First-principles data

Boltzmann equation in r2SCAN predicts that Ca<sub>2</sub>Ge<sub>3</sub>O<sub>8</sub> [C2/m, No. 12] (temperature: 300) has an orientationally averaged κ<sub>lat</sub> at 300 K from r2SCAN of 7.58 W/m·K, a lattice contribution to the thermal conductivity along the least conducting axis at 300 K, calculated by solving the BTE with the r²SCAN functional of 5.99 W/m·K, a κ<sub>L</sub> anisotropy (max/min) at 300 K from the r²SCAN phonon BTE of 1.70, a r2SCAN BTE mode-averaged phonon linewidth normalized by frequency at 300 K of 2.40 % and a fraction of the phonon thermal conductivity carried by interband tunneling at 300 K (r2SCAN BTE) of 6.00 %.
Boltzmann equation in r2SCAN gives Pt<sub>2</sub>La<sub>2</sub>O<sub>7</sub> [Fd-3m, No. 227] (temperature: 300) an orientationally averaged κ<sub>lat</sub> at 300 K from r2SCAN of 12.4 W/m·K, a lattice contribution to the thermal conductivity along the least conducting axis at 300 K, calculated by solving the BTE with the r²SCAN functional of 12.40 W/m·K, a κ<sub>L</sub> anisotropy (max/min) at 300 K from the r²SCAN phonon BTE of 1.00, a mode-averaged phonon linewidth normalized by frequency at 300 K with the r2SCAN meta-GGA of 1.6 % and a fraction of the phonon thermal conductivity carried by interband tunneling at 300 K (r2SCAN BTE) of 3.47 %.
Boltzmann equation in r2SCAN predicts that BiLa<sub>3</sub>O<sub>6</sub> [Cmcm, No. 63] (temperature: 300) has an orientationally averaged κ<sub>lat</sub> at 300 K from r2SCAN of 4.04 W/m·K, a lattice contribution to the thermal conductivity along the least conducting axis at 300 K, calculated by solving the BTE with the r²SCAN functional of 2.41 W/m·K, a κ<sub>L</sub> anisotropy (max/min) at 300 K from the r²SCAN phonon BTE of 2.38, a r2SCAN BTE mode-averaged phonon linewidth normalized by frequency at 300 K of 3.19 % and a fraction of the phonon thermal conductivity carried by interband tunneling at 300 K (r2SCAN BTE) of 8.86 %.
Boltzmann equation in r2SCAN gives NiAsO3 [P-31m] (temperature: 300) (remark: without scattering by spins) an orientationally averaged κ<sub>lat</sub> at 300 K from r2SCAN of 18.59 W/m·K, a lattice contribution to the thermal conductivity along the least conducting axis at 300 K, calculated by solving the BTE with the r²SCAN functional of 13.09 W/m·K and a κ<sub>L</sub> anisotropy (max/min) at 300 K from the r²SCAN phonon BTE of 1.63.
Boltzmann equation in r2SCAN predicts that Pt<sub>2</sub>Sm<sub>5</sub>Te<sub>2</sub> [Cmcm, No. 63] (temperature: 300) (remark: without scattering by electrons; metallic, and in good metals electrons carry most of the heat; the lattice part leaves out scattering by electrons, so may be too high) has an orientationally averaged κ<sub>lat</sub> at 300 K from r2SCAN of 1.1 W/m·K, a lattice contribution to the thermal conductivity along the least conducting axis at 300 K, calculated by solving the BTE with the r²SCAN functional of 0.74 W/m·K and a κ<sub>L</sub> anisotropy (max/min) at 300 K from the r²SCAN phonon BTE of 1.94.
Boltzmann equation in r2SCAN gives BiAlTeO6 [P-31c] (temperature: 300) an orientationally averaged κ<sub>lat</sub> at 300 K from r2SCAN of 6.54 W/m·K, a lattice contribution to the thermal conductivity along the least conducting axis at 300 K, calculated by solving the BTE with the r²SCAN functional of 5.13 W/m·K, a κ<sub>L</sub> anisotropy (max/min) at 300 K from the r²SCAN phonon BTE of 1.41, a r2SCAN BTE mode-averaged phonon linewidth normalized by frequency at 300 K of 1.17 % and a fraction of the phonon thermal conductivity carried by interband tunneling at 300 K (r2SCAN BTE) of 5.77 %.
Boltzmann equation in r2SCAN predicts that wolframite-type scandium tantalate [P2/c, No. 13] (temperature: 300) has an orientationally averaged κ<sub>lat</sub> at 300 K from r2SCAN of 9.45 W/m·K, a lattice contribution to the thermal conductivity along the least conducting axis at 300 K, calculated by solving the BTE with the r²SCAN functional of 6.75 W/m·K, a κ<sub>L</sub> anisotropy (max/min) at 300 K from the r²SCAN phonon BTE of 1.76, a r2SCAN BTE mode-averaged phonon linewidth normalized by frequency at 300 K of 1.58 % and a fraction of the phonon thermal conductivity carried by interband tunneling at 300 K (r2SCAN BTE) of 4.09 %.
Boltzmann equation in r2SCAN predicts that MgGeTeO6 [P312] (temperature: 300) has an orientationally averaged κ<sub>lat</sub> at 300 K from r2SCAN of 13.1 W/m·K, a lattice contribution to the thermal conductivity along the least conducting axis at 300 K, calculated by solving the BTE with the r²SCAN functional of 7.15 W/m·K, a κ<sub>L</sub> anisotropy (max/min) at 300 K from the r²SCAN phonon BTE of 2.25, a r2SCAN BTE mode-averaged phonon linewidth normalized by frequency at 300 K of 1.18 % and a fraction of the phonon thermal conductivity carried by interband tunneling at 300 K (r2SCAN BTE) of 1.89 %.
Boltzmann equation in r2SCAN gives zinc-blende InSb [F-43m] (temperature: 300) (remark: without scattering by electrons) an orientationally averaged κ<sub>lat</sub> at 300 K from r2SCAN of 16.0 W/m·K, a lattice contribution to the thermal conductivity along the least conducting axis at 300 K, calculated by solving the BTE with the r²SCAN functional of 16.03 W/m·K and a κ<sub>L</sub> anisotropy (max/min) at 300 K from the r²SCAN phonon BTE of 1.00. As measured, it has a thermal conductivity of 16 W/(m K) (sphalerite, 300 K).
Boltzmann equation in r2SCAN gives MnCd<sub>3</sub>Te<sub>4</sub> [I-42m, No. 121] (temperature: 300) (remark: without scattering by spins) an orientationally averaged κ<sub>lat</sub> at 300 K from r2SCAN of 4.9 W/m·K, a lattice contribution to the thermal conductivity along the least conducting axis at 300 K, calculated by solving the BTE with the r²SCAN functional of 4.74 W/m·K and a κ<sub>L</sub> anisotropy (max/min) at 300 K from the r²SCAN phonon BTE of 1.05.
Boltzmann equation in r2SCAN predicts that YNaSe<sub>2</sub> [R-3m, No. 166] (temperature: 300) has an orientationally averaged κ<sub>lat</sub> at 300 K from r2SCAN of 4.45 W/m·K, a lattice contribution to the thermal conductivity along the least conducting axis at 300 K, calculated by solving the BTE with the r²SCAN functional of 1.74 W/m·K, a κ<sub>L</sub> anisotropy (max/min) at 300 K from the r²SCAN phonon BTE of 3.34, a r2SCAN BTE mode-averaged phonon linewidth normalized by frequency at 300 K of 1.70 % and a fraction of the phonon thermal conductivity carried by interband tunneling at 300 K (r2SCAN BTE) of 3.00 %.
Boltzmann equation in r2SCAN gives chalcopyrite silver gallium telluride (temperature: 300) an orientationally averaged κ<sub>lat</sub> at 300 K from r2SCAN of 1.72 W/m·K, a lattice contribution to the thermal conductivity along the least conducting axis at 300 K, calculated by solving the BTE with the r²SCAN functional of 1.72 W/m·K, a κ<sub>L</sub> anisotropy (max/min) at 300 K from the r²SCAN phonon BTE of 1.00, a r2SCAN BTE mode-averaged phonon linewidth normalized by frequency at 300 K of 3.10 % and a fraction of the phonon thermal conductivity carried by interband tunneling at 300 K (r2SCAN BTE) of 4.93 %. As measured, it has a thermal conductivity of 1 W/(m K) (chalcopyrite, 300 K).